Simulation summary

HgZnSiSe2S2 [C2], 1 + 1 superlattice by GGA-PBEsol => theoretical band gap 1.02 eV
WSTe, nanosheet, bilayer, 180° twist, S on top of W by optB86b-vdW (remark: doubtful) => electron affinity 3.25 eV
AlGaP₂ [P3m1], 2/2 SL by PET-OMat-S (machine-learned potential) => volume 20.9 Å³ per atom
ε-tantalum(III) nitride [P-62m] by r²SCAN => density of states within about 0.4 eV of the Fermi level 0.096 states/eV per atom
Pt₂GeSi [Pmn2₁] by WC (remark: doubtful: it includes the strain energy of another functional's geometry) => formation energy -0.57 eV per atom
NbMoSSe3 [Pmm2] by r²SCAN+rVV10 => formation energy -0.94 eV per atom
TiHfS₄ [Cmmm] by LAK (remark: doubtful: it includes the strain energy of another functional's geometry) => formation energy -1.54 eV per atom
SnGeTe₂ [Cm] by TPSS => theoretical band gap 0.39 eV
Al₂Ga₂PAs₂Sb [Amm2], 1/1 SL by GGA-PBE => volume 24.5 Å³ per atom
ZrSnS₃Se [P3m1] by PBE+D3(BJ) => lattice constant a 3.680 Å, lattice constant c 11.78 Å, density 4.630 g/cm³, mean distance to the nearest neighbour 2.591 Å, mean distance from Zr to its 6 nearest neighbours 2.620 Å
In₂PSb [P-4m2] by PET-MAD-S 1.6+D3(BJ) (machine-learned potential) => elastic Debye temperature 228.2 K
LaYH₂O₄ [P-1], 2/2 SL by GGA-PBEsol => volume 11.9 Å³ per atom